Simulation summary

CuAg (P3̄m1)
functional: EAM (force field)
shear modulus (Hill average): 31.95 GPa
Young's modulus (Hill average): 87.54 GPa
elastic constant C11: 154.4 GPa
elastic constant C12: 99.97 GPa
elastic constant C13: 78.98 GPa
elastic constant C33: 184.8 GPa

InSiTe2S (C2)
functional: HSE06+D3(BJ)
volume: 26.4 Å³ per atom